Simulation summary

Formula	Symmetry	Case	Functional	Remark	Result
monoclinic HfO2	-	point defect O_{i}, defect charge of -2	r2SCAN meta-GGA	-	Bader charge of Hf (mean over 2 atoms 3.3 Å from the defect's centre) 2.63 e; Bader charge of O (one atom 4.1 Å from the defect's centre) -1.34 e; Bader charge of O (one atom 4.5 Å from the defect's centre) -1.36 e
ZrHfO4	Pc	H_{i}–V_{Zr} center, polar orthorhombic phase, Hf and Zr in alternate (001) planes, charge -3, atom: Hf with 7 O at 1.99 to 2.29 Å, 3.4 Å from the defect	r2SCAN meta-GGA	-	Bader charge of Hf (ground state) 2.63 e; change in the Bader charge of Hf (from the perfect crystal) -0.03 e
α-cristobalite SiO2(101) with 4.9 single silanols per nm²	-	Hf atom (in C9H16HfN2; bonded to 2 N and 5 C, and to O of the surface) of the adsorbed product of the step O-Hf(C5H5)(NMe2)2* + H → O-Hf(C5H5)(NMe2)(NMeCH2)* + H2 (earlier: HfCp(NMe2)3 binds at O-H and loses NMe2 as HNMe2), coverage 0.61 per nm²	r²SCAN on r²SCAN+rVV10 geometries	the product may have lower forms	Bader charge of Hf (ground state) 2.31 e; Bader charge of Hf (with the core hole, counting its charge) 2.25 e; local spin moment of Hf (ground state) 0.16 μB; local spin moment of Hf (with the core hole) 0.45 μB; adsorbate's gain of Bader electrons with the core hole (which overstates the charge transfer) 0.18
(0001) surface of β-Si3N4 with NH2 and NH coverages of 6.0 and 6.0 nm⁻²	-	Hf atom (in H6HfN3; bonded to 3 N, and to 2 N of the surface) of the adsorbed product of the step N-Hf(NH2)2(NEtMe)* + NH3 → N-Hf(NH2)3* + HNEtMe (earlier: Hf(NEtMe)4 binds at N-H and loses NEtMe as HNEtMe, then NH3 replaces the grafted group's NEtMe with NH2, releasing HNEtMe (twice)), 0.67 nm⁻² coverage	r²SCAN on r²SCAN+rVV10 geometries	the product may have lower forms	Bader charge of Hf (ground state) 2.46 e; Bader charge of Hf (with the core hole, counting its charge) 2.50 e; adsorbate's gain of Bader electrons with the core hole (which overstates the charge transfer) 0.40
(110) surface of molybdenum with a 2×1 superstructure of oxygen in threefold hollows at half-monolayer coverage	-	Hf atom (bonded to 4 I, and to 2 O of the surface) of intact adsorbed HfI4, 0.89 nm⁻² coverage	r²SCAN on r²SCAN+rVV10 geometries	-	Bader charge of Hf (ground state) 2.12 e; Bader charge of Hf (with the core hole, counting its charge) 1.84 e; adsorbate's gain of Bader electrons with the core hole (which overstates the charge transfer) 1.02
zircon-type HfSiO4	-	point defect P_{Si}, charge +1, atom: Hf with 8 O at 2.10 to 2.35 Å, 3.0 Å from the defect	r2SCAN meta-GGA	-	Bader charge of Hf (ground state) 2.74 e; change in the Bader charge of Hf (from the perfect crystal) 0.00 e
monoclinic HfO2(010) between TiN(001) electrodes	-	Hf atom (bonded to 6 O at 1.99 to 2.26 Å and 1 N at 2.69 Å; 2.7 Å into the monoclinic HfO2(010) from the electrode's outer plane) in a stack	r2SCAN meta-GGA	one small model of the interface; the stack has a lower, rebuilt form	Bader charge of Hf (ground state) 2.71 e; gain of electrons on the atom with a core hole (in the bands within about 1 eV of the Fermi level) 0.51
Hf atom inserted into amorphous TiN	-	starting positions at the largest voids, after relaxation, mean over sites	r2SCAN meta-GGA	a learned potential made the glass	Bader charge of Hf (at rest) 1.88 e; Bader volume of Hf (at rest) 12.0 Å³; magnetic moment of Hf (at rest) 0.0 μB; distance from Hf to its nearest atom (at rest) 2.07 Å
Ru	P6_3/mmc	Hf substituting for Ru at the unstable stacking fault for 1/3[-12-10] slip on (10-10)	r2SCAN meta-GGA	-	Bader charge of Hf (on the site nearest the fault plane) 1.65 e; distance from Hf to its nearest atom (on the site nearest the fault plane) 2.569 Å; Bader charge of Hf (far from the fault) 1.61 e; distance from Hf to its nearest atom (far from the fault) 2.701 Å; relaxation volume (far from the fault) 6.3 Å³
hydroxylated wurtzite ZnO(0001) (5.6 bridging OH/nm²)	-	Hf atom (in Cl3Hf; bonded to 3 Cl, and to 2 O of the surface) of the adsorbed product of the step O-H* + HfCl4 → O-HfCl3* + HCl, 0.92 nm⁻² coverage	r²SCAN on r²SCAN+rVV10 geometries	the slab has an unscreened polarization field; the product may have lower forms	Bader charge of Hf (ground state) 2.43 e; Bader charge of Hf (with the core hole, counting its charge) 2.51 e; adsorbate's gain of Bader electrons with the core hole (which overstates the charge transfer) 0.52
Al	Fm-3m	(111) cleavage through a layer of substitutional Hf on Al sites, Γ_Hf = 3.63 nm⁻² (1 per 4 primitive 2D cells), cell charge q = 0, cleavage between atomic planes spaced by 2.30 Å, pre-cleavage state with Hf in the host	r2SCAN meta-GGA	-	Bader charge of Hf 0.66 e; shortest Hf-Al distance 2.82 Å; expansion normal to the sheet 0.14 Å
bare (111) surface of cubic bixbyite In2O3	-	Hf atom (in Cl3Hf; bonded to 3 Cl, and to 2 O of the surface) of the adsorbed product of the step HfCl4 → HfCl3* + Cl*, 0.56 nm⁻² coverage	r²SCAN on r²SCAN+rVV10 geometries	the product may have lower forms	Bader charge of Hf (ground state) 2.44 e; Bader charge of Hf (with the core hole, counting its charge) 2.47 e; adsorbate's gain of Bader electrons with the core hole (which overstates the charge transfer) 0.45
single Hf atom on suspended graphene with a one-ring pore (six C atoms removed) and O substituted at its 6 rim sites	-	as adsorbed	r²SCAN+rVV10	-	Bader charge of Hf 1.02 e; shortest Hf-O distance 2.45 Å
AlRu	Pm-3m	substitutional Hf on the Ru site at the [001](110) unstable stacking fault	r2SCAN meta-GGA	this method probably overstates the magnetism	Bader charge of Hf (on the site nearest the fault plane) 1.39 e; distance from Hf to its nearest atom (on the site nearest the fault plane) 2.624 Å; Bader charge of Hf (far from the fault) 1.34 e; distance from Hf to its nearest atom (far from the fault) 2.784 Å
a-HfO2/a-SiO2 between TiN(001) electrodes with 1.7 extra O atoms per nm²	-	Hf atom (bonded to 1 C at 2.00 Å and 5 O at 2.11 to 2.36 Å; bonded to the added C; 3.6 Å into the amorphous HfO2 from the electrode's outer plane) at C on O's site (2.1 Å into the amorphous HfO2 from the electrode's outer plane) in a stack	r2SCAN meta-GGA	one small model of the interface; includes a wider rearrangement of the stack	Bader charge of Hf (ground state) 2.47 e; gain of electrons on the atom with a core hole (in the bands within about 1 eV of the Fermi level) 0.22
hydroxylated α-Al2O3(0001) (15.3 bridging OH/nm²)	-	Hf atom (in Cl2Hf; bonded to 2 Cl, and to 4 O of the surface) of the adsorbed product of the step O-H* + O-HfCl3* → (O)2HfCl2* + HCl (earlier: HfCl4 binds at O-H and loses Cl as HCl), 0.73 nm⁻² coverage	r²SCAN on r²SCAN+rVV10 geometries	the product may have lower forms	Bader charge of Hf (ground state) 2.52 e; Bader charge of Hf (with the core hole, counting its charge) 2.61 e; adsorbate's gain of Bader electrons with the core hole (which overstates the charge transfer) 0.56